low-cristobalite SiO2(101) carrying 4.9 single (Q³) SiOH groups per 100 Å², reaction O-SiMe2(OMe)* + H2O → O-SiMe2(OH)* + MeOH (co-reactant's ligand exchange; following O-H* + SiMe2(OMe)2 → O-SiMe2(OMe)* + MeOH; the grafted Si is bonded to one O of the surface), 1.63 nm² cell; transition-state theory on HSE06-D3(BJ)//r2SCAN+rVV10 with a CCSD(T) cluster correction (remark: r2SCAN+rVV10 missed its lab check on barriers; a higher saddle may lie on the way); decadic logarithm of the rate of passage over the barrier (s⁻¹ per empty site) starting from gas at 1 Torr and 100 °C: -9.0; decadic logarithm of the rate of passage over the barrier (s⁻¹ per empty site) starting from gas at 1 Torr and 200 °C: -6.9; decadic logarithm of the rate of passage over the barrier (s⁻¹ per empty site) starting from gas at 1 Torr and 300 °C: -5.5; decadic logarithm of the rate of passage over the barrier (s⁻¹ per empty site) starting from gas at 1 Torr and 400 °C: -4.6; lg(k/s⁻¹) for passage over the barrier from the adsorbed state at 100 °C: -7.6; lg(k/s⁻¹) for passage over the barrier from the adsorbed state at 200 °C: -3.6